Bi3 Ca8 O2 Sb1 (Amm2) was studied in r²SCAN, where its formation energy equals -1.77 eV/atom.